a C dangling bond (backed by three C) near the SiO2/diamond(111) interface (0.7 Å into the diamond from interface 1, total charge +1, reaction: C-H + H on an anion → bare C + H2) was studied in DFT-HSE06 (remark: one path at one site in one model; not checked against measurements), where its forward barrier height equals 3.32 eV, its barrier height for the reverse reaction equals 0.33 eV and its reaction energy (negative = exothermic) equals 2.99 eV.